First-principles data

compound	symmetry	theory	remark	Pugh's ductility index (B/G)	speed of longitudinal sound waves [km/s]	v_t [km/s]	mean sound velocity v_m [km/s]	Debye temperature T_D [K]	glass limit of κ_lat [W m-1 K-1]
AgFeLa₂N	P4/mmm	r²SCAN	metallic, and in good metals electrons carry most of the heat	2.24	4.39	2.32	2.60	280	0.66
CuNbSi	I4/mmm	r²SCAN	metallic, and in good metals electrons carry most of the heat	1.77	6.82	3.87	4.30	532	1.4
2-MnP₄	-	r²SCAN	-	1.16	8.72	5.52	6.08	742	1.8
CuPd₁₄Mn	P4/mmm	r²SCAN	metallic, and in good metals electrons carry most of the heat	3.06	4.73	2.26	2.54	308	0.86
Ga₂Au₂Ca	P4/nmm	r²SCAN	metallic, and in good metals electrons carry most of the heat	3.65	3.52	1.57	1.78	194	0.50
Zn₁₀Rh₁₈FeB₈	P4/mbm	r²SCAN	metallic, and in good metals electrons carry most of the heat	2.49	5.84	2.98	3.34	434	1.2
FeLaC	Fmmm	r2SCAN+rVV10	metallic, and in good metals electrons carry most of the heat	2.67	3.97	1.98	2.22	258	0.67
ScSbS₃	P2₁/m	r2SCAN+rVV10	-	1.87	4.07	2.27	2.53	264	0.59